Computed values

Formula, System, Method, Remark, Result
amorphous indium gallium zinc oxide with an atomic ratio of In:Ga:Zn = 1:1:2, "Ga atom (neighbours O at 1.89, 1.96 and 2.20 Å; H at 1.79 Å; nearest metal Ga at 2.83 Å; 1.79 Å from the defect) with the most spin in its sphere at an O vacancy holding one H (charge 0; as H on metal; the missing O was bonded to 1 In, 1 Ga and 1 Zn; nearest metals In at 2.0 Å, Zn at 2.2 Å, Ga at 2.4 Å, Zn at 3.1 Å and Zn at 3.2 Å)", r²SCAN, a learned potential made the glass; it may ionize in a larger cell; this form is never the stable one in HSE06, net s spin on the atom (in its PAW sphere) 0.172 electrons; net p spin on the atom (in its PAW sphere) 0.083 electrons; net d spin on the atom (in its PAW sphere) -0.002 electrons
W on Ga's site with added H near the interface of amorphous Al2O3 on β-Ga2O3(-201), "7.0 Å deep, β-Ga2O3 side of interface 1", HSE, one site in one model; the passivant doesn't stay bonded at the defect; its depth differs with its charge, "net spin moment (charge state +2) 2 μB; largest Hirshfeld spin of one atom, on W (charge state +2) 1.57 μB"
GaN(0001) surface with spectator H adatoms away from the reaction site, "reaction N2H4(g) + CH3* → N2H3* + CH4(g) (exchange with a surface group; the molecule's H atom bonds to the surface group's C atom, and the rest of the molecule stays on the surface) at a surface Ga atom, 0.75 ML H coverage, H on an adjacent Ga, 1.05 nm² surface cell", rev-vdW-DF2//r²SCAN+rVV10, not checked against measurements, "adsorption energy before reaction (negative if bound) -2.04 eV; reaction energy (from the separated reactants to the separated products) -1.38 eV; reaction energy (from the separated reactants to the adsorbed products, before desorption) -1.65 eV; desorption energy of the gaseous product 0.27 eV"
gaseous Hf(NHtBu)(OMe)3⁺, "doublet, cation of: (tert-butylamido)trimethoxohafnium", ωB97X-D3(BJ), -, Hf-N distance 2.261 Å; Hf-O distance (center to ligand) 1.902 Å; smallest N-Hf-O angle 102 degrees; largest N-Hf-O angle 106 degrees; smallest O-Hf-O angle 114 degrees; largest O-Hf-O angle 115 degrees
HfO2/SiO2/Si0.75Ge0.25(001) (channel strained to Si), O atom (bonded to 2 Si at 1.62 to 1.64 Å with an angle of 132°; 4.2 Å from the defect's centre; 0.9 Å into the amorphous SiO2 from the Si0.75Ge0.25/SiO2 interface at the channel's upper face) at a Si vacancy with added 2 H (charge 0; 2.5 Å into the Si0.75Ge0.25 from the Si0.75Ge0.25/SiO2 interface at the channel's upper face) in a stack, r²SCAN ΔSCF on HSE06 geometries, atoms' shifts narrowly missed their lab check; one small model of the interface; the alloy is an ordered stand-in, core-level O 1s binding-energy shift (relative to the mean line inside the amorphous SiO2 on the channel's upper face without the defect) -0.64 eV
C2 adsorbed on Al/Co-terminated CoAl(110) precovered with 3.3 I per nm², 0.91 nm² cell, rev-vdW-DF2, this method missed its lab check on clean surfaces; the program warned about an electronic state, change in adsorption energy from the clean surface (positive if weaker) -0.12 eV
sphalerite (ZnS), Li interstitial defect, r²SCAN, -, Bader charge of the Li atom (defect charge +1) 0.87 e
"Al2O3(1-102) (α phase, clean surface)", "ordered monolayer of the phosphonic acid C18H39O3P (R-PO(OH)2 → RPO3H* + H*, R = octadecyl, H* on a surface anion), packing density 4.11 molecules/nm², 1 per supercell", optB88-vdW on rev-vdW-DF2 geometries, not checked against measurements, "reaction energy per molecule (from the uncoated surface and the gas, negative if favourable) -6.24 eV"